compound, system, functional, remark, result
sublimation Zr2(C8H14NO2)2(OiPr)6(s) → Zr2(C8H14NO2)2(OiPr)6(g) (C8H14NO2 has SMILES COCCN=C(C)C=C(C)[O-]), P-1 molecular crystal with 1 formula unit in the primitive unit cell, rev-vdW-DF2, this method missed its lab check on differences between like compounds; this functional's sublimation energies depend on the pseudopotentials, static sublimation energy (no vibrations) 197.5 kJ/mol; sublimation enthalpy at 298 K (estimated as the static energy minus 2RT) 192.5 kJ/mol; energy to separate the crystal into unrelaxed molecules 221.4 kJ/mol; energy change of a free molecule on relaxing from its shape in the crystal -23.9 kJ/mol
solid Sc(C5Me5)(C4H14NSi2)2 (C4H14NSi2 has SMILES C[SiH](C)[N-][SiH](C)C), "molecular crystal in P-1 with Z = 2 in the primitive cell, ordered approximant of a disordered structure", r2SCAN-D4//rev-vdW-DF2, the same calculation in rev-vdW-DF2 missed its lab check on differences between like compounds, static sublimation energy (no vibrations) 119.5 kJ/mol; sublimation enthalpy at 298 K (estimated as the static energy minus 2RT) 114.5 kJ/mol; D4 dispersion part of the static sublimation energy 87.6 kJ/mol